First-principles data

At the DD-PBE0 level, NaCdF3 in R3c, no. 161 (+2% uniaxial strain parallel to [11-20]) shows a lowest photon energy hν with α ≥ 10 μm⁻¹ of 9.379 eV, an optical reflectivity at a wavelength of 589 nm of 2.169 %, a n(589 nm) of 1.345, an optical constant k at λ = 589 nm of 0.000, a n(193 nm) of 1.404 and an optical constant k at λ = 193 nm of 0.000.
At the HSE06 hybrid DFT level, Zn2In2As2SeS in Pm, no. 6 shows a lowest photon energy hν with α ≥ 10 μm⁻¹ of 2.724 eV, an optical reflectivity at a wavelength of 589 nm of 25.84 %, a n(589 nm) of 3.056, an optical constant k at λ = 589 nm of 0.182, a n(193 nm) of 1.925 and an optical constant k at λ = 193 nm of 2.347.